Computed values

Zr3AlC2 MAX phase, chromium substituting for aluminum, sublattice concentration 1/6 | r2SCAN | unit-cell edge length a: 3.334 Å | c: 19.98 Å | doped-site bond distance d_avg, averaged over the 12 nearest neighbours: 3.217 Å | relative change in mean atomic volume: 0.179 %
stannite Cu2CdSiTe4 (I-42m), zirconium substituting for copper, sublattice concentration 1/8 | r2SCAN | unit-cell edge length a: 6.189 Å | c: 12.09 Å | doped-site bond distance d_avg, averaged over the 4 nearest neighbours: 2.778 Å | relative change in mean atomic volume: 3.382 %
monoclinic Sr2Bi2O2S3 (C2/m) | r2SCAN | unit-cell edge length a: 13.14 Å | b lattice parameter: 3.982 Å | c: 9.512 Å
tetragonal ordered Sr0.5Ca0.5Bi3 (P4/mmm), indium substituting for bismuth (next to 8 Bi and 4 Sr), sublattice concentration 1/24 | r2SCAN | unit-cell edge length a: 4.977 Å | c: 10.13 Å | doped-site bond distance d_avg, averaged over the 12 nearest neighbours: 3.545 Å | relative change in mean atomic volume: -0.387 %
orthorhombic V3MnIr4 intermetallic (Cmmm) | r2SCAN (remark: doubtful) | unit-cell edge length a: 7.162 Å | b lattice parameter: 7.810 Å | c: 3.928 Å
Sc3ZnAl3Ge2 (P-62m) | r2SCAN | unit-cell edge length a: 6.801 Å | c: 3.944 Å | mass density: 4.482 g/cm^3 | average nearest-neighbor distance: 2.637 Å | minimum interatomic distance: 2.582 Å
Ag4CuIn (Amm2) | r2SCAN | unit-cell edge length a: 4.691 Å | b lattice parameter: 2.976 Å | c: 14.75 Å | mass density: 9.832 g/cm^3 | average nearest-neighbor distance: 2.788 Å | minimum interatomic distance: 2.750 Å
Ta2Mo2CN3 (P3m1), W substituting for Mo (next to 3 C and 3 N), 25% W | r2SCAN | unit-cell edge length a: 2.906 Å | c: 11.56 Å | doped-site bond distance d_avg, averaged over the 6 nearest neighbours: 2.211 Å | relative change in mean atomic volume: -0.011 %
rhombohedral ZrTi6Sn4 intermetallic (R-3m) | r2SCAN | unit-cell edge length a: 5.705 Å | c: 22.57 Å | mass density: 6.682 g/cm^3 | average nearest-neighbor distance: 2.817 Å | average distance between Sn and its 10 nearest neighbours: 2.966 Å
monoclinic Ag2Ga2S3Te (C2) | r2SCAN | unit-cell edge length a: 12.12 Å | b lattice parameter: 5.799 Å | c: 6.045 Å
rhombohedral BaCa2Mg9 intermetallic (R-3m), titanium substituting for calcium, Ti doping level: 16.7% | PBEsol | unit-cell edge length a: 6.167 Å | c: 29.88 Å | doped-site bond distance d_avg, averaged over the 16 nearest neighbours: 3.579 Å | relative change in mean atomic volume: -2.442 %
orthorhombic Ba2Pd3AgIn4 intermetallic (C222) | r2SCAN | unit-cell edge length a: 6.933 Å | b lattice parameter: 6.938 Å | c: 10.50 Å